When Tl2InGaSe4 [I-42m, no. 121] is calculated with RPBE (remark: doubtful: it includes the strain energy of another functional's geometry), the ΔH_mix relative to TlInSe2 (I4/mcm) and TlGaSe2 (I4/mcm) is 0.821 meV per atom.